Calculated properties

Q: What does r²SCAN + harmonic transition-state theory give for an ordinary Si–O bond near the interface between the SiO2 film and the GaN(1-100) surface (1.3 Å into the amorphous SiO2 from interface 1, total charge 0, reaction: Si-O + H2O → Si-OH + H-O) (remark: one path at one site in one model; the bonds that change differ from those named; may include a change elsewhere in the stack; only H's modes are counted, with one too many at the saddle; no tunnelling; not checked against measurements)?
A: The factor by which the forward reaction is faster with hydrogen than with deuterium at 125 °C is 1.9, the factor by which the forward reaction is faster with hydrogen than with deuterium at 400 °C is 1.4, the factor by which the reverse reaction is faster with hydrogen than with deuterium at 125 °C is 1.6 and the factor by which the reverse reaction is faster with hydrogen than with deuterium at 400 °C is 1.3.

Q: What does r²SCAN + harmonic transition-state theory give for a near-interface Ge dangling bond with three Ge back-bonds at GeO2/Ge(001) (1.5 Å into the Ge from interface 2, total charge 0, reaction: Ge• + NH3 → Ge-NH2 + H) (remark: one path at one site in one model; the bonds that change differ from those named; the released atom ends up bonded, not free; an end point may not be fully relaxed; may include a change elsewhere in the stack; only H's modes are counted; no tunnelling; not checked against measurements)?
A: The factor by which the forward reaction is faster with hydrogen than with deuterium at 125 °C is 4.9, the factor by which the forward reaction is faster with hydrogen than with deuterium at 400 °C is 2.5, the factor by which the reverse reaction is faster with hydrogen than with deuterium at 125 °C is 2.0 and the factor by which the reverse reaction is faster with hydrogen than with deuterium at 400 °C is 1.6.

Q: What does r²SCAN + harmonic transition-state theory give for a Si dangling bond (backed by three O) near the interface of SiO2 on Si(001) under 1.5% biaxial compression (3.6 Å into the amorphous SiO2 from interface 2, total charge 0, reaction: Si• + H2 → Si-H + H) (remark: one path at one site in one model; only H's modes are counted; no tunnelling; the same calculation in HSE06 missed its lab check)?
A: The factor by which the forward reaction is faster with hydrogen than with deuterium at 125 °C is 5.0, the factor by which the forward reaction is faster with hydrogen than with deuterium at 400 °C is 3.0, the factor by which the reverse reaction is faster with hydrogen than with deuterium at 125 °C is 2.2 and the factor by which the reverse reaction is faster with hydrogen than with deuterium at 400 °C is 1.8.